Simulation summary

GGA-PBEsol predicts that Au_Al at the 60° 1/2⟨110⟩ dislocation in Al in Fm-3m (1/2⟨110⟩(111) slip system, dislocation line along ⟨110⟩, one defect every 8.5 Å along the dislocation) (remark: the same calculation in r2SCAN missed its lab check) has an E_b to the dislocation, positive if attractive of 0.14 eV.
HSE06 on r2SCAN geometries predicts that interstitial Zr in the core of the full 60° dislocation of Si in Fd-3m (Burgers vector 1/2⟨110⟩, line along ⟨110⟩, glide plane (111), core structure: glide set, with a 5/7 ring and its core atoms paired along the line, one defect per 15.4 Å of line) (remark: the same calculation in r2SCAN missed its lab check) has a binding energy to the dislocation (positive = attractive) at a Fermi level 0.23 eV above the VBM of 1.42 eV and a binding energy to the dislocation (positive = attractive) at a Fermi level 0.73 eV above the VBM of 1.56 eV.
dielectric-dependent r2SCAN hybrid on r2SCAN geometries predicts that Al on Cd's site at the Cd core of the Frank partial of interstitial type in CdTe in F-43m (Burgers vector 1/3⟨111⟩, line along ⟨110⟩, fault plane (111), lowest core structure found, one defect per 18.5 Å of line) (remark: the same calculation in r2SCAN missed its lab check in Si; includes the potential of a charged line, which depends on the cell) has a binding energy to the dislocation in charge state +1 (positive = attractive) of 0.56 eV.
HSE06 on r2SCAN geometries gives interstitial F at the C core of the 30° Shockley partial in SiC in F-43m (Burgers vector 1/6⟨112⟩, line along ⟨110⟩, glide plane (111), core structure: glide set, with its core atoms paired along the line, one defect per 12.3 Å of line) (remark: the same calculation in r2SCAN missed its lab check in Si) a binding energy to the dislocation (positive = attractive) at a Fermi level 0.53 eV above the VBM of 3.45 eV and a binding energy to the dislocation (positive = attractive) at a Fermi level 2.23 eV above the VBM of 4.00 eV.
r2SCAN on PBEsol geometries predicts that tungsten replacing niobium at the pure screw (1/2)⟨111⟩ dislocation in Nb in Im-3m (dislocation with b = 1/2⟨111⟩ lying along ⟨111⟩, defect–image distance 8.5 Å along the line) (remark: this method missed its lab check in other metals; only the best place tried, as it's hardly bound or is repelled) has an E_b to the dislocation, positive if attractive of -0.02 eV.
HSE06 on r2SCAN geometries gives O_As substitutional defect at a 90° Shockley partial with As core in AlAs in F-43m (Burgers vector 1/6⟨112⟩, line along ⟨110⟩, glide plane (111), core structure: glide set, with the double-period reconstruction, one defect per 16.1 Å of line) (remark: the same calculation in r2SCAN missed its lab check in Si; includes the potential of a charged line, which depends on the cell) a defect–dislocation interaction energy at E_F = E_g/2 above the VBM, attraction counted as positive, charge -1 at the core and +1 in bulk of 2.43 eV and a binding energy to the dislocation in charge state -1 (positive = attractive) of 3.21 eV.
r²SCAN predicts that V_In at the In core of the Lomer edge dislocation in InP in F-43m (Burgers vector 1/2⟨110⟩, line along ⟨110⟩, glide plane (001), core structure: 5/7 ring, one defect per 16.7 Å of line) (remark: this method missed its lab check in Si; may be much too strong, as the cell's other dislocations add to the shear; includes the potential of a charged line, which depends on the cell; the crystal between the cell's cores is strongly sheared; a neighbour fills the vacancy at the core or in the bulk) has a binding energy to the dislocation (positive = attractive) at a Fermi level 0.37 eV above the VBM of 2.34 eV and a binding energy to the dislocation (positive = attractive) at a Fermi level 0.61 eV above the VBM of 2.34 eV.
r²SCAN predicts that substitutional Si on the Ga site at the P-core 30° Shockley partial in GaP in F-43m (Burgers vector 1/6⟨112⟩, line along ⟨110⟩, glide plane (111), core structure: glide set, with its core atoms paired along the line, one defect per 15.4 Å of line) (remark: this method missed its lab check in Si; the core shifts or is rebuilt, so it depends on the defects' spacing; includes the potential of a charged line, which depends on the cell) has a binding energy to the dislocation (positive = attractive) at a Fermi level 0.29 eV above the VBM of 0.08 eV and a binding energy to the dislocation (positive = attractive) at a Fermi level 1 eV above the VBM of 0.69 eV.
HSE06 on r2SCAN geometries predicts that Li substituting for Ga at a c-type threading screw dislocation (TSD) in GaN in P6_3mc ([0001] Burgers vector, [0001] line, energetically preferred core among those found, defect–defect distance along the line 10.4 Å) (remark: the same calculation in r2SCAN missed its lab check in Si) has a defect–dislocation interaction energy at E_F = E_g/2 above the VBM, attraction counted as positive, charge +1 at the core and -2 in bulk of 3.71 eV, a binding energy to the dislocation in charge state +1 (positive = attractive) of 6.90 eV, a binding energy to the dislocation in charge state 0 (positive = attractive) of 4.78 eV and a binding energy to the dislocation in charge state -2 (positive = attractive) of 1.51 eV.
RPBE on PBEsol geometries predicts that Cr_Ta at the 1/2⟨111⟩ edge dislocation in Ta in Im-3m (1/2⟨111⟩(110) slip system, dislocation line along ⟨112⟩, one defect every 8.0 Å along the dislocation) (remark: the same calculation in r2SCAN missed its lab check) has an E_b to the dislocation, positive if attractive of 0.56 eV.
dielectric-dependent r2SCAN hybrid on r2SCAN geometries predicts that Al-site Mg at a full basal ⟨a⟩ screw dislocation in AlN in P6_3mc (Burgers vector 1/3⟨11-20⟩, line along ⟨11-20⟩, core structure: shuffle set, in the middle of a six-membered ring, one defect per 12.4 Å of line) (remark: the same calculation in r2SCAN missed its lab check in Si) has a binding energy to the dislocation in charge state -1 (positive = attractive) of 0.95 eV.
RPBE on PBEsol geometries gives Bi on Au's site at the 1/2⟨110⟩ 60° dislocation in Au in Fm-3m (Burgers vector 1/2⟨110⟩, line along ⟨110⟩, glide plane (111), one defect per 8.7 Å of line) (remark: the same calculation in r2SCAN missed its lab check in other metals) an E_b to the dislocation, positive if attractive of 0.33 eV.
r²SCAN predicts that Sn on Ga's site at the As core of the perfect 60° dislocation in GaAs in F-43m (Burgers vector 1/2⟨110⟩, line along ⟨110⟩, glide plane (111), core structure: glide set, with a 5/7 ring and a single period, one defect per 16.0 Å of line) (remark: this method missed its lab check in Si; includes the potential of a charged line, which depends on the cell) has a binding energy to the dislocation in charge state +1 (positive = attractive) of 0.29 eV.
GGA-PBEsol gives Mo on Ir's site at the 1/2⟨110⟩ 60° dislocation in Ir in Fm-3m (Burgers vector 1/2⟨110⟩, line along ⟨110⟩, glide plane (111), one defect per 8.1 Å of line) (remark: the same calculation in r2SCAN missed its lab check in other metals) an E_b to the dislocation, positive if attractive of 0.38 eV.
r²SCAN predicts that substitutional Na on the Zn site at the Se-core 30° Shockley partial in ZnSe in F-43m (b = (1/6)⟨112⟩, line along ⟨110⟩, gliding on (111), most stable core structure found, 16.0 Å of dislocation line per defect) (remark: this method missed its lab check in Si; the core shifts or is rebuilt, so it depends on the defects' spacing; includes the potential of a charged line, which depends on the cell) has a defect–dislocation interaction energy at E_F = E_g/2 above the VBM, attraction counted as positive, charge +1 at the core and -1 in bulk of 0.44 eV and a binding energy to the dislocation in charge state -1 (positive = attractive) of 0.19 eV.
HSE06 on r2SCAN geometries predicts that substitutional Cd on the B site at the As-core 30° Shockley partial in BAs in F-43m (Burgers vector 1/6⟨112⟩, line along ⟨110⟩, glide plane (111), core structure: glide set, with its core atoms paired along the line, one defect per 13.5 Å of line) (remark: the same calculation in r2SCAN missed its lab check in Si) has a binding energy to the dislocation in charge state 0 (positive = attractive) of 1.67 eV.
HSE06 on r2SCAN geometries gives Cd_Ga substitutional defect at a 90° Shockley partial with Ga core in GaSb in F-43m (Burgers vector 1/6⟨112⟩, line along ⟨110⟩, glide plane (111), core structure: glide set, with the double-period reconstruction, one defect per 17.3 Å of line) (remark: the same calculation in r2SCAN missed its lab check in Si; includes the potential of a charged line, which depends on the cell; an electronic state is unsure) a binding energy to the dislocation in charge state -1 (positive = attractive) of 0.16 eV.
HSE06 on r2SCAN geometries predicts that Ag interstitial at the perfect screw (0°) dislocation in ZnS in F-43m (Burgers vector 1/2⟨110⟩, line along ⟨110⟩, core structure: shuffle set, in the middle of a six-membered ring, one defect per 15.2 Å of line) (remark: the same calculation in r2SCAN missed its lab check in Si; the core shifts or is rebuilt, so it depends on the defects' spacing) has a binding energy to the dislocation (positive = attractive) at a Fermi level 0.13 eV above the VBM of 1.14 eV and a binding energy to the dislocation (positive = attractive) at a Fermi level 3.19 eV above the VBM of 2.24 eV.
dielectric-dependent r2SCAN hybrid on r2SCAN geometries gives Al substituting for C at the 30° Shockley partial in C in Fd-3m (Burgers vector 1/6⟨112⟩, line along ⟨110⟩, glide plane (111), core structure: glide set, with its core atoms paired along the line, one defect per 10.1 Å of line) (remark: the same calculation in r2SCAN missed its lab check in Si) a binding energy to the dislocation in charge state -1 (positive = attractive) of 2.41 eV.
GGA-PBEsol predicts that W-site In impurity at the mixed dislocation (b = 1/2⟨111⟩, character angle 71°) in W in Im-3m (1/2⟨111⟩(110) slip system, dislocation line along ⟨111⟩, one defect every 8.2 Å along the dislocation) (remark: the same calculation in r2SCAN missed its lab check) has an E_b to the dislocation, positive if attractive of 1.16 eV.
GGA-PBEsol predicts that substitutional V on the Ag site at the 1/2⟨110⟩ edge dislocation in Ag in Fm-3m (1/2⟨110⟩(111) slip system, dislocation line along ⟨112⟩, one defect every 9.9 Å along the dislocation) (remark: the same calculation in r2SCAN missed its lab check; only the best place tried, as it's hardly bound or is repelled) has an E_b to the dislocation, positive if attractive of -0.02 eV.
HSE06 on r2SCAN geometries gives palladium interstitial at the 90° Shockley partial in Ge in Fd-3m (Burgers vector 1/6⟨112⟩, line along ⟨110⟩, glide plane (111), core structure: glide set, with the double-period reconstruction, one defect per 16.1 Å of line) (remark: the same calculation in r2SCAN missed its lab check in Si; an electronic state is unsure) a binding energy to the dislocation (positive = attractive) at a Fermi level 0.04 eV above the VBM of 0.84 eV and a binding energy to the dislocation (positive = attractive) at a Fermi level 0.61 eV above the VBM of 0.84 eV.
r2SCAN on PBEsol geometries gives Hf_Rh at the 1/2⟨110⟩ edge dislocation in Rh in Fm-3m (1/2⟨110⟩(111) slip system, dislocation line along ⟨112⟩, one defect every 9.3 Å along the dislocation) (remark: this method missed its lab check in other metals) an E_b to the dislocation, positive if attractive of 0.65 eV.
HSE06 on r2SCAN geometries predicts that Cd_Al substitutional defect at a 30° Shockley partial with Al core in AlSb in F-43m (Burgers vector 1/6⟨112⟩, line along ⟨110⟩, glide plane (111), core structure: glide set, with its core atoms paired along the line, one defect per 17.5 Å of line) (remark: the same calculation in r2SCAN missed its lab check in Si; includes the potential of a charged line, which depends on the cell) has a binding energy to the dislocation (positive = attractive) at a Fermi level 0.28 eV above the VBM of 1.06 eV and a binding energy to the dislocation (positive = attractive) at a Fermi level 1.35 eV above the VBM of 0.12 eV.